Compound, Symmetry, Case, Theory, DOS near E_F (about ±0.4 eV) [states/eV per atom]
monoclinic TiTa₅W₆, C2/m, "neutral Ta vacancy defect (site 2 of 3), supercell size: 24 atoms", r2SCAN, 0.925
rhombohedral Hf₂Nb₂TiC₅, R3m, "neutral Hf vacancy defect (site 2 of 2), supercell size: 40 atoms", r2SCAN+SOC, 0.225
monoclinic Y₅SbSe₄, C2/m, "P at the Se position (site 2 of 2), 1/20 substitution", r2SCAN+SOC, 0.452
orthorhombic Sr₃Mg₃In₈, Immm, "Y at the Sr position (17-fold site), x_Y = 11.1%", HSE06, 0.318